Calculated properties

CNH* → CN* + H* on the Al-terminated D0₂₃ ZrAl3(110) surface | RPBE//rev-vdW-DF2 | activation barrier from the adsorbed reactant 0.87 eV
the reaction HMe-amd* → Me-amd* + H* on Al-terminated Ni2Al3(10-11), HMe-amd: N,N'-dimethylacetamidine, Me-amd: N,N'-dimethylacetamidinate | r2SCAN+rVV10//rev-vdW-DF2 (remark: the same calculation in rev-vdW-DF2 missed its lab check) | activation barrier from the adsorbed reactant 1.15 eV | energy of the transition state relative to the gas-phase reactant -1.64 eV
the reaction SiHCl3* → SiCl3* + H* on Si-terminated TaSi2(10-12) precovered with 6.5 I per nm², 1.53 nm² cell | r2SCAN+rVV10//rev-vdW-DF2 (remark: the same calculation in rev-vdW-DF2 missed its lab check on clean surfaces' barriers; the surface itself rearranges; an adsorbed state may be short-lived; the barrier may be too high, as the path starts above the reactants' lowest state; the layer rearranges into a higher form than its reference, and a lower one may exist; the search may have missed a lower arrangement of the layer) | activation barrier from the adsorbed reactant 3.29 eV
reaction Rh(PF3)* → Rh* + PF3* on Al/Rh-terminated RhAl(110) precovered with 4.0 Al(CH3) per nm², surface cell area 1.01 nm² | r2SCAN+rVV10//rev-vdW-DF2 (remark: the same calculation in rev-vdW-DF2 missed its lab check on clean surfaces' barriers) | activation barrier from the adsorbed reactant 1.01 eV | reverse activation barrier from the separately adsorbed products 1.32 eV | energy of the transition state less that on the clean surface, both relative to the gas -1.25 eV
HCOOH(ads) → HCOO(ads) + H(ads) on Mo(321) at a Br precoverage of 6.3 nm⁻², surface cell area 1.11 nm² | r2SCAN+rVV10//rev-vdW-DF2 (remark: the same calculation in rev-vdW-DF2 missed its lab check on clean surfaces' barriers) | activation barrier from the adsorbed reactant 0.41 eV | reverse activation barrier from the separately adsorbed products 1.45 eV | energy of the transition state less that on the clean surface, both relative to the gas 0.62 eV
SiF3N(CH3)2(ads) → SiF2N(CH3)2(ads) + F(ads) on Si-terminated Mo5Si3(110) | RPBE//rev-vdW-DF2 (remark: the reactant is unbound in this method, so this means little) | activation barrier from the adsorbed reactant 1.38 eV
HfNF2(ads) → HfF2(ads) + N(ads) on HfN(100) (Hf/N termination) | rev-vdW-DF2 (remark: this method missed its lab check; the saddle has no imaginary mode on a rigid slab; a much lower path may exist) | activation barrier from the adsorbed reactant 2.90 eV
the reaction CH2N(CH)CH2CH2N* → CHN(CH)CH2CH2N* + H* on Co/Si-terminated CoSi2(110) | RPBE//rev-vdW-DF2 | activation barrier from the adsorbed reactant 0.61 eV
reaction AlH3(N(CH3)3)* → AlH3* + N(CH3)3* on Ru(0001) precovered with 2.5 acac per nm², 1.59 nm² cell, acac: acetylacetonate | optB88-vdW//rev-vdW-DF2 (remark: the same calculation in rev-vdW-DF2 missed its lab check on clean surfaces' barriers; the barrier may be too high, as the path starts above the reactants' lowest state; only an estimate, as no saddle converged) | activation barrier from the adsorbed reactant 1.81 eV | energy of the transition state relative to the gas-phase reactant -1.48 eV
reaction Pt(CH3)2(cod)* → Pt(cyclo[CH2CH2CHCHCH2CHCHCH])(CH3)2* + H* on Pt(111), cod: 1,5-cyclooctadiene | optB88-vdW//rev-vdW-DF2 (remark: the same calculation in rev-vdW-DF2 missed its lab check; it probably has a faster way to split) | activation barrier from the adsorbed reactant 0.49 eV | energy of the transition state relative to the gas-phase reactant -1.70 eV
the reaction CH3OH* → CH3O* + H* on Ir(211) precovered with 1.8 CH2CHCH2 per nm², 1.09 nm² cell | rev-vdW-DF2 (remark: this method missed its lab check on clean surfaces' barriers) | activation barrier from the adsorbed reactant 0.43 eV | reverse activation barrier from the separately adsorbed products 1.21 eV | energy of the transition state less that on the clean surface, both relative to the gas 0.05 eV
reaction CHCHCC* → C2H2* + C2* on Al/Cu-terminated η2-CuAl(001) (axes b < c < a) | RPBE//rev-vdW-DF2 | activation barrier from the adsorbed reactant 1.35 eV
CH3Cl* dissociating to CH3* + Cl* on Al/Cu-terminated θ-CuAl2(101) | RPBE//rev-vdW-DF2 | activation barrier from the adsorbed reactant 0.82 eV | energy of the transition state relative to the gas-phase reactant 0.91 eV
decomposition of adsorbed Rh(acac)3 to adsorbed Rh(acac)2 and adsorbed acetylacetonate on the rhodium (111) surface precovered with 11.4 aluminum atoms per square nanometer, 1.57 nm² cell, acac: acetylacetonate | RPBE//rev-vdW-DF2 (remark: the surface itself rearranges; the layer has a lower arrangement that the search missed; the barrier may be far too high, as the path may not begin at the reactant's lowest pose; the search may have missed a lower arrangement of the layer; the path may rise further; only an estimate, as no saddle converged; further bonds break past the saddle) | activation barrier from the adsorbed reactant 1.00 eV
the reaction [CH3][N]1[Si]2[N]([CH3])[C]12[CH3]* → cyclo[C(CH3)N(CH3)SiN(CH3)]* on Co(0001) | r2SCAN+rVV10//rev-vdW-DF2 (remark: the same calculation in rev-vdW-DF2 missed its lab check; an earlier saddle may be higher; further bonds break past the saddle) | activation barrier from the adsorbed reactant 0.66 eV
reaction Pt(CH3)2(CO)2* → Pt(CH3)2(CO)* + CO* on Si-terminated PtSi(011) (axes b < a < c) precovered with 2.5 H per nm², surface cell area 1.58 nm² | RPBE//rev-vdW-DF2 (remark: it may split as it lands; only an estimate, as no saddle converged) | activation barrier from the adsorbed reactant 0.50 eV